DFT results

LDA gives the (11$\bar{2}$0) ordered AlP$_{0.5}$As$_{0.5}$ surface in P3m1 (thickness t = 7.9 Å) a calculated smallest direct gap of 1.809 eV.
r²SCAN gives the (110) antifluorite Na$_{2}$Se surface in Fm$\bar{3}$m (thickness t = 4.8 Å) an EA of 1.91 eV.
MACE-MPA-0 (machine-learned potential) predicts that the (101) TlNi$_{2}$S$_{2}$ surface in I4/mmm (thickness t = 7.1 Å) has a surface energy of 0.12 J/m².
PBE predicts that Lu$_{Sc}$ in Ni$_{2}$Sc in Fd$\bar{3}$m (1 of 8 replaced) has an energy of substitution of 0.12 eV.
r²SCAN+D3(BJ) predicts that LaYO2I2 in Imma has a heat of formation of -3.19 eV atom⁻¹.
PBEsol predicts that SnSiGeO$_{6}$ in P1 has a density ρ of 4.043 g/cm³, a mean NN distance of 1.706 Å, a lattice parameter along the a axis of 4.895 Å, a b of 5.176 Å, a unit-cell edge length c of 5.772 Å and a mean Si–neighbor distance (4 nearest neighbors) of 1.637 Å.
PBEsol predicts that the (100) Al$_{2}$GaN$_{3}$ surface in Cmc2$_{1}$ (thickness t = 14.1 Å) has an IP of 5.93 eV.
PBEsol+D3 gives neutral V$_{In}$ in ordered In$_{0.5}$Ga$_{0.5}$P in P3m1 (vs. pure elements, 36 atoms/cell) (remark: doubtful: it includes the strain energy of another functional's geometry) a defect formation enthalpy ΔH$_{f}$ of 3.62 eV.
PBEsol predicts that neutral Nb$_{Li}$ (site 2 of 2) in NbTaLi$_{2}$O$_{6}$ in R3 (calculated in a cell of 40 atoms) has a calculated largest eigenvalue gap in the neighborhood of the Fermi level of 2.562 eV and a calculated HOMO-LUMO gap of 0.342 eV.
PBE predicts that the (100) anatase HfO$_{2}$ surface (thickness t = 6.0 Å) has an IP of 6.39 eV.
PBE predicts that WC-type VN has a lattice parameter along the a axis of 2.740 Å and a unit-cell edge length c of 2.646 Å.
In experiments on Si (Fd-3m), the surface energy is 1.81 J/m² (single crystal, (110) face, double cantilever beam). PBEsol predicts that the (110) surface of beta-tin Si in I41/amd (6.7 Å film) has a surface energy of 1.33 J/m².
r²SCAN gives Pt$_{2}$Ge$_{3}$ in Pnma (remark: doubtful: it includes the strain energy of another functional's geometry) a heat of formation of -0.42 eV atom⁻¹.
PBEsol predicts that a neutral Si vacancy (next to 7 Co, 5 Ge and 1 Si) in Co2GeSi in P21 (32-atom cell) (remark: doubtful: the moment doesn't fit the electron count, so bands are partly filled on this k-mesh) has a net μ$_{spin}$ per cell of 3.466 μ_B and a largest local spin magnetic moment μ$_{spin}$ of 0.345 μ_B.
PBE0@PBE gives the (100) surface of Ga2Al3P3As2 in Imm2 (4.0 Å film) a calculated smallest direct gap of 3.425 eV.
r²SCAN gives the (10$\bar{1}$0) AgScGe surface in P$\bar{6}$2m (thickness t = 15.7 Å) a mean NN distance of 2.689 Å, a film thickness (nucleus to nucleus) of 14.75 Å and a shortest interatomic distance of 2.598 Å.
HSE06 gives the (11$\bar{2}$0) Cd$_{2}$HgS$_{2}$Se surface in P3m1 (thickness t = 6.4 Å) an EA of 4.08 eV.
r²SCAN gives the (10-10) surface of ZrN in P63/mmc (8.3 Å film) a surface energy of 2.19 J/m².
SevenNet-0 (machine-learned potential) predicts that NbSiC$_{2}$ in P6$_{3}$mc (remark: doubtful: it relaxed to a cell whose proportions differ from the given one's by over 8%) has a lowest zone-center optical phonon frequency (negative if imaginary) of 85.53 cm^-1.
HSE06@PBE predicts that neutral Se$_{In}$ in Ga$_{3}$InSe$_{3}$S in P3m1 (calculated in a cell of 32 atoms) has a calculated largest eigenvalue gap in the neighborhood of the Fermi level of 0.895 eV, a calculated HOMO-LUMO gap of 0.398 eV, a net μ$_{spin}$ per cell of 0.989 μ_B and a largest local spin magnetic moment μ$_{spin}$ of 0.265 μ_B.
LDA gives a neutral Ge interstitial in SnGe10Si in Pm (24-atom cell) a max. displacement of host atoms of 1.669 Å.
PET-MAD-S 1.6 (machine-learned potential) gives neutral V$_{Ge}$ (site 5 of 7) in ordered Ge$_{0.875}$Si$_{0.125}$ in P3m1 (Ge-rich limit, 32-atom supercell) a defect formation enthalpy ΔH$_{f}$ of 2.82 eV.
PBE+D3(BJ) predicts that GaIn$_{2}$Se$_{3}$ in Cm has a lattice parameter along the a axis of 20.15 Å, a b of 3.949 Å, a unit-cell edge length c of 9.351 Å, a density ρ of 5.340 g/cm³, a mean NN distance of 2.571 Å and an interaxial angle β in the conventional cell of 116.3 °.
PBEsol predicts that the (110) ZrTaCN surface in P4/mmm (thickness t = 6.7 Å) has a DOS near E$_{F}$ (about ±0.2 eV) of 0.360 states/eV per atom.